DFT results

| compound | system | functional | remark | result |
|---|---|---|---|---|
| the transition state for diffusion of F into the Pd(111) surface | 1.7 F atoms/nm², between its most stable site on the surface and that 2.15 to 4.3 Å deep | rev-vdW-DF2 | the saddle leads to a state with a displaced host atom | vibrational frequency of F in the fixed host (lower of two modes across the path) 284 cm⁻¹; vibrational frequency of F in the fixed host (higher of two modes across the path) 398 cm⁻¹ |
| barrier-top configuration for F diffusion into stepped Mo(321) | most weakly held atom of an adsorbed F layer, 10.8 atoms per nm² (6 per cell), remainder left on the surface, between the shallow (≤ 2.15 Å) and deeper (2.15–4.3 Å) minima, both lowest-energy sites | rev-vdW-DF2 | - | vibrational frequency of F in the fixed host (lower of two modes across the path) 325 cm⁻¹; vibrational frequency of F in the fixed host (higher of two modes across the path) 675 cm⁻¹ |
| F at a subsurface interstitial site of Pt(111) | F coverage 4.2 atoms/nm² (2 per cell), most weakly bound atom at its most stable subsurface site within 2.15 Å of the surface, the rest staying adsorbed | rev-vdW-DF2 | metastable, as a structure with a displaced host atom lies lower | vibrational frequency of F in the fixed host (lowest of three modes) 273 cm⁻¹; vibrational frequency of F in the fixed host (middle of three modes) 278 cm⁻¹; vibrational frequency of F in the fixed host (highest of three modes) 548 cm⁻¹ |
| the transition state for diffusion of F into the Sc-terminated ScSi(010) surface | axes c < a < b, the most weakly bound atom of an adsorbed layer of 10.3 F atoms/nm² (6 per cell), with the others left on the surface, between its most stable site up to 2.15 Å deep and that 2.15 to 4.3 Å deep | rev-vdW-DF2 | a whole plane shifted sideways, so it may depend on the slab's size; the saddle leads to a state with a displaced host atom; the saddle leads to a state with another adatom moved | vibrational frequency of F in the fixed host (lower of two modes across the path) 308 cm⁻¹; vibrational frequency of F in the fixed host (higher of two modes across the path) 380 cm⁻¹ |